[PW91] Suzuki-type Li6MgCl8 (Fm-3m): calculated widest gap near the Fermi level = 6.160 eV, calculated gap between filled and empty levels = 6.160 eV
[HSE06] delafossite CuAlO2 (R-3m): calculated widest gap near the Fermi level = 3.585 eV, calculated gap between filled and empty levels = 3.585 eV
[HSE06@PBE] C3 Hf1 N6 Sr1 (R3): calculated widest gap near the Fermi level = 4.975 eV, calculated gap between filled and empty levels = 4.975 eV
[r2SCAN+rVV10] 1T-HfS2, neutral hafnium self-interstitial, supercell of 27 atoms: calculated widest gap near the Fermi level = 0.685 eV, calculated gap between filled and empty levels = 0.000 eV [measured: undoped HfS2 (P-3m1): band gap 1.9 eV]